Computed values

When N in an interstitial position in cubic GaAl3P4 (P-43m) (ordered phase of the alloy) is calculated with r²SCAN, the r_min(N–P), charge state q = +2 is 1.65 angstrom, the r_min(N–P), charge state q = 0 is 1.66 angstrom and the r_min(N–P), charge state q = -1 is 1.71 angstrom.
When the reaction O-Ni(C5H5)* + N2H4 → O-Ni(NHNH2)* + CpH (co-reactant's ligand exchange; following O-H* + NiCp2 → O-Ni(C5H5)* + CpH; the grafted Ni is bonded to one O of the surface) on hydroxylated (101) surface of α-cristobalite SiO2, 4.9 OH nm⁻², all single silanols (surface cell area 1.63 nm²) is calculated with transition-state theory on rev-vdW-DF2//r2SCAN+rVV10 (remark: r2SCAN+rVV10 missed its lab check on barriers), the lg(k/s⁻¹), adsorbed state → TS, at 400 °C is 0.5.
When [VO(C2O4)(H2O)3](aq) (distorted octahedral, doublet, ligand bound by 2 carboxyl O; ligand, in any protonation state: oxalate) is calculated with B3LYP-D4/C-PCM with no outer waters, the min. V–O bond length (ligand carboxyl O) is 1.970 angstrom, the longest V–O(carboxyl) bond length is 1.976 angstrom, the vanadium–oxo bond distance is 1.587 angstrom, the shortest V–O(aqua) bond length is 2.078 angstrom and the length of the longest vanadium–water bond is 2.298 angstrom.
When an O atom (bonded to C) of gaseous acetic acid (AcOH) (isolated molecular species) is calculated with all-electron r2SCAN ΔSCF on r2SCAN+rVV10 geometries, the O 1s chemical shift referenced to the oxygen atom bonded to 2 H in the free H2O molecule is -1.73 eV.
We ran r²SCAN on Zn2SnO4 (P4122) with Zr at 1.5×10²¹ cm⁻³ on 12.5% of Sn sites (neutral dopants on a regular lattice, r2SCAN cell of the dopant-free crystal) (remark: not checked against measurements) and found that its average linear lattice expansion if the cell were free to relax is 0.089 %, its relative change in lattice parameter c on relaxing the cell is 0.047 %, its relative change in lattice parameter perpendicular to c at zero stress is 0.110 %, its Δa/a per unit doping concentration is 0.58 Å3 and its calculated bandgap shift caused solely by the dopants' lattice strain is -0.010 eV.
When Ti replacing Hf paired with F replacing O in ferroelectric orthorhombic hafnium oxide (charge -1, spin 1, on the O site with 3 Hf at a mean 2.10 Å, about C1 symmetry, nucleus: O with 3 Hf at 2.10 to 2.16 Å and 1 Ti at 2.16 Å, 2.16 Å from the atom with the most spin) is calculated with r2SCAN on HSE06 geometries (remark: the electron may be partly the host's own; in a test radical the isotropic part was over 25% off the all-electron value), the ¹⁷O Fermi contact term is 0.58 MHz and the anisotropic ¹⁷O hyperfine coupling constant b (A∥ = a + 2b) is 0.58 MHz.
When HF-mediated Ge–Si bond scission in the SiGe model cluster Ge(SiH3)(OH)2-SiH3 in water (explicit solvation by 4 further H2O, 1 mol dm⁻³ etchant, associative mechanism as an alternative to the lowest route found) is calculated with r2SCAN-D4/SMD//B3LYP-D4 (remark: this method missed its lab check; ωB97M-V's barriers for Ge and SiGe are far above those from measured etch rates), the effective activation Gibbs energy at 25 °C (maximum rise above the lowest preceding minimum, reactants included) is 140.9 kJ/mol.
We ran PBEsol on HSE06 geometries on Sn replacing Ga paired with N replacing O in beta-gallium oxide (charge +1, spin 1/2, on the Ga site with 6 O at a mean 2.00 Å and the O site with 3 Ga at a mean 1.87 Å, about Cs symmetry, nucleus: Ga with 3 O at 1.82 to 1.85 Å and 1 N at 1.89 Å, 1.89 Å from the atom with the most spin, mean of 2 alike) and found that its ⁶⁹Ga quadrupole coupling constant is 15.6 MHz and its atomic spin population (Voronoi partitioning) is 0.000 electrons.